DFT results

When the reaction SiHCl2* → SiHCl* + Cl* (decomposition of an adsorbed fragment; the group's Cl moves to a surface Si atom that is three or more bonds from its site, and its Si atom bonds to a surface Si atom that is two bonds from its site) at the two atoms of one dimer (Si-SiHCl2 and Si-H) on otherwise clean Si0.5Ge0.5(001)-2×1, strained to the lattice of Si (−2.0%) (2.36 nm² cell) is calculated with r2SCAN+rVV10 (remark: not checked against measurements; a state with two lone dangling bonds may have a lower, spin-polarized form; one random arrangement of the alloy), the energy of reaction is -0.59 eV. We ran DFT (PBEsol) on the band of the Si-Cl stretch of Cl bonded to Si (one mode per cell) at the reacting site after the step SiH3Cl(g) → SiH2Cl* + H* (at neighbouring atoms of two dimers in one row (bare Si and bare Ge)) on clean Si(001)-(2×1) surface (2.4 nm² cell) (remark: not checked against measurements; the product may have lower forms) and found that its infrared intensity I_⊥ (per cell, field perpendicular to the surface plane) is 14 km/mol. When the N_O-Ti_Hf associate in monoclinic hafnium dioxide (charge +3, on the O site with 3 Hf at 2.04 to 2.14 Å, atom: N with 2 O at 1.44 to 1.46 Å, 1 Ti at 1.99 Å and 2 Hf at 2.47 to 2.81 Å, part of the defect) is calculated with DFT (r2SCAN), the ground-state Bader charge of N is -0.18 e. When BeO (beryllium monoxide) in P63mc, no. 186 (wurtzite structure, in shear on (0001) along [1-100], other stresses relaxed) is calculated with DFT (PBEsol) (remark: the same calculation in r2SCAN missed its lab check), the ideal shear strength (first maximum of the true stress) is 25.5 GPa.